Calculated properties

HSE06 hybrid DFT gives the point defect Cr_Hf in monoclinic HfO2 (space group P21/c) (charge +1, spin 1/2, about C1 symmetry, nucleus: Hf with 7 O at 2.02 to 2.25 Å, 3.1 Å from the atom with the most spin) (remark: hardly checked against measurements for such a metal; the isotropic part lacks core polarization) a Hf-177 isotropic HFCC of 31.7 MHz and an axial part (A∥ − A_iso)/2 of the ¹⁷⁷Hf hyperfine tensor of 1.84 MHz.